Formula & Symmetry & Case & Theory & Remark & Result \\
\hline
Si(100)-(2×1) passivated with one F per dimer atom (two per dimer) & - & etch step (*Si)SiF3 + H(g) → *Si• + SiHF3(g) (H• breaking the last Si-Si back bond; once the site has reacted with 2 F2), 1.18 nm² cell & rev-vdW-DF2//r²SCAN+rVV10 & not checked against measurements & adsorption energy of the reactant in the initial state, negative when bound -0.04 eV; ΔE$_{rxn}$ (separated reactants → separated products) -1.85 eV; reaction energy from the separated reactants to the adsorbed products, before desorption -2.23 eV; desorption energy of the product molecule 0.38 eV \\
monoclinic HfO2 & P21/c & interstitial H next to interstitial O, charge +1, on the O site with 3 Hf at 2.04 to 2.14 Å, atom: O with 1 H at 0.98 Å, 3 Hf at 2.19 to 2.30 Å and 2 O at 2.51 to 2.53 Å, 1.0 Å from the defect & HSE06 ΔSCF on r²SCAN geometries & such values missed their lab check & O 1s XPS chemical shift vs. the equivalent site in the defect-free crystal 2.38 eV; ΔE$_{B}$(O 1s) relative to the perfect-crystal O site average 2.12 eV \\
elementary step CH$_{3}$CH$_{2}$C(O)CHCHCHCH* + * → CH$_{3}$CHC(O)CHCHCHCH* + H* on Ir(111) & - & - & harmonic transition-state theory on RPBE//rev-vdW-DF2 & - & log10 k$_{f}$(200 °C) in s⁻¹ 4.6; log10 k$_{f}$(300 °C) in s⁻¹ 5.9; log10 k$_{f}$(400 °C) in s⁻¹ 6.9; base-10 logarithm of the per-site reverse rate constant in s⁻¹ at 300 °C and unit coverages 5.8 \\
amorphous InGaZnO4 (cooled at 270 K/ps) & - & H atom (of a hydroxyl; nearest O at 0.964 and 2.29 Å; its O has Ga at 2.06 Å (which has 5 O), Zn at 2.14 Å (5 O), In at 2.17 Å (6 O)) at interstitial H (charge +1; as a hydroxyl; nearest metals Ga at 2.3 Å, In at 2.5 Å, Ga at 2.5 Å, Zn at 2.6 Å and Ga at 2.7 Å) & HSE06 on r²SCAN geometries & such values missed their lab check, which had only other elements; a learned potential made the glass & NQCC C_Q for ²H 0.309 MHz; η (EFG) 0.05 \\